Computed values

r2SCAN predicts that CuScSe<sub>2</sub> in No. 156 has a B<sub>0</sub> of 75 GPa.